Calculated properties

bare (111) face of copper, reaction Ru(EtCp)2 → Ru(EtCp)* + EtCp* (Ru(EtCp)2 = bis(ethylcyclopentadienyl)ruthenium) at a full inhibitor layer of (dimethylamino)dimethyl(octyl)silane (bound by SiMe2(nOct)(NMe2) → SiC12H28N* + ½ H2; 1.3 per nm²), 1.48 nm² surface unit cell, gas-phase pressure of 10 Pa by transition-state theory on r²SCAN+rVV10 (remark: not checked against measurements; a surface atom is drawn up, over an unknown barrier; from a constrained structure, not a true saddle; with estimated vibrations) => log10 of the prefactor of the reaction from the adsorbed state in s⁻¹ (250 °C) 13.9, log10 of the rate constant of the reaction from the adsorbed state in s⁻¹ (250 °C) -21.5